crystal  system  theory  remark  core-level Al 2p3/2 binding-energy shift (relative to the substrate's own line) [eV]
AlN(101̄0) (clean surface)  surface Al atom (bonded to 3 N, and to Cl of the adsorbate; level with the adsorbate-free surface's top heavy atom) beside intact adsorbed SiHCl3, coverage 1.08 × 10¹⁴ cm⁻²  HSE06 ΔSCF on r²SCAN+rVV10 geometries  its lab check passed, but had no case like this; partly dissociated, with a bond stretched by over 18%; at best metastable, as a reacted form is lower  0.52